Computed values

compound, method, remark, result
monoclinic Cu2GeSe3(010) with a cubic ZrIr3(110) overlayer, r²SCAN+rVV10, this method failed a lab check: work of separation, work of separation per unit area 3.08 J m⁻²
trigonal MgAl2C2(0001) with a cubic K2PtCl6(111) overlayer, r²SCAN+rVV10, -, work of separation per unit area 0.68 J m⁻²; d_min (film–substrate) 2.41 angstrom; interface dipole 1.17 eV
orthorhombic YBO3(100) with a cubic Sc3InN(110) overlayer, r²SCAN+rVV10, this method failed a lab check: work of separation, work of separation per unit area 2.30 J m⁻²
rock-salt LuN(100) with a fluorite-type NiSi2(111) overlayer, r²SCAN+rVV10, this method failed a lab check: work of separation, work of separation per unit area 1.77 J m⁻²